First-principles data

diamond (C), defect pair of Mg on a lattice site and a C vacancy (Mg_C–V_C), charge -3, spin 1/2, about Ci symmetry, nucleus: Mg with 6 C at 2.05 to 2.07 Å, part of the defect, 2.06 Å from the atom with the most spin; r²SCAN on HSE06 geometries (remark: the isotropic part lacks core polarization); ²⁵Mg isotropic hyperfine coupling constant: 6.24 MHz; axial component b of the ²⁵Mg hyperfine tensor (A∥ = A_iso + 2b): -0.14 MHz